When Y4TiSi2O9F6 in Cmcm is calculated with r2SCAN meta-GGA, the ω_LO,max is 1001 1/cm.